Calculated properties

DFT-PBEsol run on ReTaAs3 (Cm) finished: ΔH_f = -0.2 eV atom⁻¹
DFT-PBEsol run on Cu6InSn (P4/mmm) finished: ΔH_f = 0.0 eV atom⁻¹
DFT-PBE run on InBNAs (P3m1, #156) finished: ΔH_f = 0.0 eV atom⁻¹
PBE+D3(BJ) run on Cu3AgBr4 (P-43m, #215) (remark: doubtful: it includes the strain energy of another functional's geometry) finished: ΔH_f = -0.3 eV atom⁻¹